DFT results

Task: estimate the r2SCAN+rVV10 result for one Xe atom in amorphous SiO2 (at one cell's bottleneck, in a ring of 8 Si and 8 O atoms, centred 2.06 Å from the nearest atom of the undisturbed glass, closest contact Xe to O 2.79 Å, at the transition state) (remark: a learned potential made the glass).
Answer: Bader charge of Xe 0.06 e, largest displacement of an atom of the glass 0.83 Å and strain energy of the glass 1.34 eV

Q: What does r2SCAN on r2SCAN+rVV10 geometries give for a Xe atom (no bond to the surface) of reacted XeF2 (split into Xe (with no bond to the surface) and 2 × F (on Hf)) on am-HfO₂ with a surface OH concentration of 6.7 per nm² (adsorbed at a surface density of 0.84 × 10¹⁴ per cm²) (remark: one small patch, and a learned potential made the glass; other products may be lower)?
A: The Bader charge of Xe (ground state) is 0.01 e, the Bader charge of Xe (with the core hole, counting its charge) is 0.96 e and the adsorbate's gain of Bader electrons with the core hole (which overstates the charge transfer) is 0.08.

Task: estimate the r2SCAN+rVV10 result for one Xe atom in hydrogenated amorphous silicon carbonitride (SiCN:H) with 39% H (modelled as Si36N22C28H54) (at one cell's lowest site, centred 2.11 Å from the nearest atom of the undisturbed glass, closest contact Xe to H 2.76 Å, at rest) (remark: the glass is a bond-switching model).
Answer: Bader charge of Xe 0.03 e, largest displacement of an atom of the glass 0.80 Å and strain energy of the glass 0.22 eV

Q: What does r2SCAN+rVV10 give for one Xe atom in amorphous Si₄₀C₄₄H₆₀ (SiC:H, [H] = 42 at.%) (guest stationary in the most stable position of one cell, its centre 2.22 Å from the nearest atom of the empty glass, nearest guest–host pair Xe–H at 2.44 Å) (remark: the glass is a bond-switching model)?
A: The Bader charge of Xe is 0.05 e, the largest displacement of an atom of the glass is 0.35 Å and the strain energy of the glass is 0.23 eV.

Task: estimate the r2SCAN+rVV10 result for one Xe atom in porous low-k organosilicate glass (SiCOH) with two methyl groups per three Si atoms (simulated as Si₂₇C₁₈O₄₅H₅₄) (guest stationary in the most stable position of one cell, its centre 2.48 Å from the nearest atom of the empty glass, nearest guest–host pair Xe–H at 3.18 Å) (remark: the glass is a bond-switching model).
Answer: Bader charge of Xe 0.02 e, largest displacement of an atom of the glass 0.85 Å and strain energy of the glass 0.03 eV

Task: estimate the r2SCAN+rVV10 result for one Xe atom in hydrogenated amorphous silicon carbonitride (SiCN:H) with 21% H (modelled as Si46N32C26H28) (at one cell's lowest site, centred 2.56 Å from the nearest atom of the undisturbed glass, closest contact Xe to H 2.65 Å, at rest) (remark: the glass is a bond-switching model).
Answer: Bader charge of Xe 0.03 e, largest displacement of an atom of the glass 1.34 Å and strain energy of the glass 0.00 eV

Q: What does r2SCAN+rVV10 give for one Xe atom in phosphosilicate glass with one P to eight Si (modelled as Si32P4O74) (at one cell's lowest site, centred 3.23 Å from the nearest atom of the undisturbed glass, closest contact Xe to O 3.30 Å, at rest) (remark: the glass is a bond-switching model)?
A: The Bader charge of Xe is 0.04 e, the largest displacement of an atom of the glass is 0.12 Å and the strain energy of the glass is 0.04 eV.

Q: What does r2SCAN+rVV10 give for one Xe atom in fluorine-doped silicate glass (SiOF) with 7 at% F (Si₃₆F₈O₆₈ supercell) (guest stationary in the most stable position of one cell, its centre 2.98 Å from the nearest atom of the empty glass, nearest guest–host pair Xe–F at 3.19 Å) (remark: the glass is a bond-switching model)?
A: The Bader charge of Xe is 0.05 e, the largest displacement of an atom of the glass is 0.21 Å and the strain energy of the glass is 0.06 eV.

Q: What does r2SCAN+rVV10 give for one Xe atom in hydrogen-free a-SiOC containing 9 at.% carbon (Si₄₂C₁₀O₆₄ cell) (transition state, bottleneck of one cell, ring atoms: 6 Si, 1 C and 5 O, center to nearest atom of unperturbed glass: 1.78 Å, shortest contact: 2.57 Å for Xe–O) (remark: the glass is a bond-switching model)?
A: The Bader charge of Xe is 0.09 e, the largest displacement of an atom of the glass is 0.92 Å and the strain energy of the glass is 2.59 eV.

Task: estimate the r2SCAN+rVV10 result for one Xe atom in hydrogenated amorphous carbon with 36 atomic percent hydrogen (simulated as C₉₆H₅₄) (guest stationary in the most stable position of one cell, its centre 2.36 Å from the nearest atom of the empty glass, nearest guest–host pair Xe–H at 2.67 Å) (remark: the glass is a bond-switching model).
Answer: Bader charge of Xe 0.04 e, largest displacement of an atom of the glass 0.38 Å and strain energy of the glass 0.17 eV

Task: estimate the r2SCAN+rVV10 result for one Xe atom in BPSG dielectric containing three boron and two phosphorus atoms per 14 silicon atoms (represented by Si₂₈B₆P₄O₇₅) (transition state, bottleneck of one cell, ring atoms: 5 Si, 2 B and 7 O, center to nearest atom of unperturbed glass: 2.01 Å, shortest contact: 2.71 Å for Xe–O) (remark: the glass is a bond-switching model; bonds of the glass change; counted from a lower form of the glass).
Answer: Bader charge of Xe 0.07 e, largest displacement of an atom of the glass 2.28 Å and strain energy of the glass 1.47 eV